{"formula": "amorphous SiO2 surface with 4.1 OH groups per nm²", "case": "band of the bend of OH bonded to Si (the highest in wavenumber of 3 such; one mode per cell) at the reacting site before the step O-H* + Hf(NEtMe)4 → O-Hf(NEtMe)3* + HNEtMe, 1.5 nm² cell", "xc": "PBEsol", "remark": "such values missed their lab check in r2SCAN+rVV10; one small patch, and a learned potential made the glass", "ω_harm [cm⁻¹]": 1176}